{"compound": "*NiCl₂ → *NiCl + *Cl on Ni₂Al₃(101̄1) (Al-terminated)", "method": "harmonic transition-state theory on r2SCAN+rVV10//rev-vdW-DF2", "remark": "the same calculation in rev-vdW-DF2 missed its lab check on barriers; it probably has a faster way to split", "decadic logarithm of the forward rate coefficient in s⁻¹ at 200 °C": 10.4, "decadic logarithm of the forward rate coefficient in s⁻¹ at 300 °C": 10.8, "decadic logarithm of the forward rate coefficient in s⁻¹ at 400 °C": 11.0, "log10 of the reverse rate constant in s⁻¹ at 300 °C, per site at unit coverages": 9.4, "log10 of the reactive sticking probability at 300 °C": 0.0}
{"compound": "SiH₃Cl(a) → SiH₂Cl(a) + H(a) on Si-terminated CoSi₂(111) predosed to a coverage of 9.9 Cl atoms/nm²", "system": "1.12 nm² cell", "method": "harmonic transition-state theory on rev-vdW-DF2", "remark": "this method missed its lab check on clean surfaces' barriers; the surface itself rearranges; the layer has a lower arrangement that the search missed; the layer rearranges into a higher form than its reference, and a lower one may exist; may include a further rebuilding of the surface; DFT didn't follow the whole path", "decadic logarithm of the forward rate coefficient in s⁻¹ at 200 °C": -5.2, "decadic logarithm of the forward rate coefficient in s⁻¹ at 300 °C": -2.3, "decadic logarithm of the forward rate coefficient in s⁻¹ at 400 °C": -0.3}
{"compound": "W(c-CCHCHCHCH)* → W* + c-CCHCHCHCH* on W(110)", "method": "harmonic transition-state theory on r2SCAN+rVV10//rev-vdW-DF2", "remark": "the same calculation in rev-vdW-DF2 missed its lab check on barriers; an adsorbate's ring lies on the surface, and has nearly left its metal; no saddle, and the path may rise further", "decadic logarithm of the forward rate coefficient in s⁻¹ at 200 °C": 7.8, "decadic logarithm of the forward rate coefficient in s⁻¹ at 300 °C": 8.5, "decadic logarithm of the forward rate coefficient in s⁻¹ at 400 °C": 9.1}
{"compound": "reaction Rh(EtCp)(chd)* → Rh(chd)* + (EtCp)* on Rh(111) precovered with 10.2 H per nm²", "system": "1.57 nm² cell, chd: 1,3-cyclohexadiene", "method": "harmonic transition-state theory on RPBE//rev-vdW-DF2", "remark": "DFT didn't follow the whole path; the saddle is mainly another motion than the bond's breaking; may be too fast, as any rise to the separated fragments isn't counted; the reactant is unbound in this method, so this means little", "decadic logarithm of the forward rate coefficient in s⁻¹ at 200 °C": 0.0, "decadic logarithm of the forward rate coefficient in s⁻¹ at 300 °C": 2.1, "decadic logarithm of the forward rate coefficient in s⁻¹ at 400 °C": 3.6}
{"compound": "reaction Si3H8* → SiH3SiH2* + SiH3* on Si-terminated IrSi(011) (axes b < a < c) precovered with 2.5 CH2CHCH2 per nm²", "system": "1.57 nm² cell", "method": "harmonic transition-state theory on optB88-vdW//rev-vdW-DF2", "remark": "the same calculation in rev-vdW-DF2 missed its lab check on clean surfaces' barriers; it may split as it lands; the layer rearranges into a higher form than its reference, and a lower one may exist; the path may rise further; only an estimate, as no saddle converged; further bonds break past the saddle", "decadic logarithm of the forward rate coefficient in s⁻¹ at 200 °C": 0.9, "decadic logarithm of the forward rate coefficient in s⁻¹ at 300 °C": 2.8, "decadic logarithm of the forward rate coefficient in s⁻¹ at 400 °C": 4.1}
{"compound": "the reaction ZrHCp2Cl* → ZrCp2Cl* + H* on Al-terminated D023-ZrAl3(110)", "method": "harmonic transition-state theory on optB88-vdW//rev-vdW-DF2", "remark": "the same calculation in rev-vdW-DF2 missed its lab check on barriers; an earlier saddle may be higher", "decadic logarithm of the forward rate coefficient in s⁻¹ at 200 °C": 5.1, "decadic logarithm of the forward rate coefficient in s⁻¹ at 300 °C": 6.3, "decadic logarithm of the forward rate coefficient in s⁻¹ at 400 °C": 7.2, "log10 of the reverse rate constant in s⁻¹ at 300 °C, per site at unit coverages": 7.6}
{"compound": "step H₂O* → OH* + H* on hfac-precovered Ir(111) (1.9 hfac/nm²)", "system": "1.61 nm² cell, hfac: hexafluoroacetylacetonate", "method": "harmonic transition-state theory on optB88-vdW//rev-vdW-DF2", "remark": "the same calculation in rev-vdW-DF2 missed its lab check on clean surfaces' barriers; the layer rearranges into a higher form than its reference, and a lower one may exist", "decadic logarithm of the forward rate coefficient in s⁻¹ at 200 °C": 3.1, "decadic logarithm of the forward rate coefficient in s⁻¹ at 300 °C": 4.8, "decadic logarithm of the forward rate coefficient in s⁻¹ at 400 °C": 6.1, "log10 of the reverse rate constant in s⁻¹ at 300 °C, per site at unit coverages": 8.2}
{"compound": "reaction Al(N(CH3)2)Cl2* → AlCl2* + N(CH3)2* on Al/Cu-terminated η2-CuAl(001) (axes b < c < a)", "method": "harmonic transition-state theory on optB88-vdW//rev-vdW-DF2", "remark": "the same calculation in rev-vdW-DF2 missed its lab check on barriers", "decadic logarithm of the forward rate coefficient in s⁻¹ at 200 °C": 1.4, "decadic logarithm of the forward rate coefficient in s⁻¹ at 300 °C": 3.6, "decadic logarithm of the forward rate coefficient in s⁻¹ at 400 °C": 5.1, "log10 of the reverse rate constant in s⁻¹ at 300 °C, per site at unit coverages": 8.6, "log10 of the reactive sticking probability at 300 °C": 0.0}
{"compound": "reaction ScCp3* + H* → ScCp2* + CpH* on Al/Sc-terminated Al3Sc(111) precovered with 6.9 H per nm²", "system": "2.03 nm² cell", "method": "harmonic transition-state theory on rev-vdW-DF2", "remark": "this method missed its lab check on clean surfaces' barriers; the surface itself rearranges; the search may have missed a lower arrangement of the layer; a lower path, on which other bonds change too, may exist; only an estimate, as no saddle converged; may be too fast, as any rise to the separated fragments isn't counted", "common logarithm of the rate constant of the forward reaction in s⁻¹ per site, at 200 °C and unit coverages": -7.8, "common logarithm of the rate constant of the forward reaction in s⁻¹ per site, at 300 °C and unit coverages": -4.0, "common logarithm of the rate constant of the forward reaction in s⁻¹ per site, at 400 °C and unit coverages": -1.3}
{"compound": "*Al(C₂H₅)F → *Al(C₂H₅) + *F on NiAl(100) (Al-terminated)", "method": "harmonic transition-state theory on rev-vdW-DF2", "remark": "this method missed its lab check on barriers", "decadic logarithm of the forward rate coefficient in s⁻¹ at 200 °C": 8.8, "decadic logarithm of the forward rate coefficient in s⁻¹ at 300 °C": 9.5, "decadic logarithm of the forward rate coefficient in s⁻¹ at 400 °C": 10.0, "log10 of the reverse rate constant in s⁻¹ at 300 °C, per site at unit coverages": 5.9}
{"compound": "SiH₃N(CH₃)₂_ad → N(CH₃)₂_ad + SiH₃_ad on Cl-precovered NiSi₂(111) (Si-term., 8.7 Cl_ad/nm²)", "system": "1.15 nm² cell", "method": "harmonic transition-state theory on RPBE//rev-vdW-DF2", "remark": "the surface itself rearranges; may be too fast, as any rise to the separated fragments isn't counted; the reactant is unbound in this method, so this means little", "decadic logarithm of the forward rate coefficient in s⁻¹ at 200 °C": -39.6, "decadic logarithm of the forward rate coefficient in s⁻¹ at 300 °C": -31.0, "decadic logarithm of the forward rate coefficient in s⁻¹ at 400 °C": -25.0}
{"compound": "reaction CH3* → CH2* + H* on Si-terminated MnP-type RhSi(011) (axes b < a < c) precovered with 8.8 CH3 per nm²", "system": "1.58 nm² cell", "method": "harmonic transition-state theory on RPBE//rev-vdW-DF2", "remark": "the layer rearranges into a lower form than its reference; the layer has a lower arrangement that the search missed; counts from the reactant's rearranged layer; the search may have missed a lower arrangement of the layer", "decadic logarithm of the forward rate coefficient in s⁻¹ at 200 °C": 6.0, "decadic logarithm of the forward rate coefficient in s⁻¹ at 300 °C": 7.2, "decadic logarithm of the forward rate coefficient in s⁻¹ at 400 °C": 8.1}